Computed values

We ran r2SCAN + T-matrix and Boltzmann transport on the P$_\text{Si}$ defect in beta-CSi (1E20 defects/cc, defect charge +1, free-carrier scattering off) (remark: this method missed its lab check on dopants that give free carriers; the defect's scattering is probably a little low) and found that its κ$_L$ reduction at 300 K is 4.5 % and its extra thermal resistivity at T = 300 K is 0.093 m K/kW.